Computed values

| Formula | Space group | System | Method | Strain energy per atom [meV/atom] | Average of the two in-plane principal stresses (tension taken as positive) [GPa] |
|---|---|---|---|---|---|
| Ti2SiGe | Pmmm | -3% biaxial strain in the (001) plane | PET-MAD-S 1.6 (machine-learned potential) | 23.97 | -9.199 |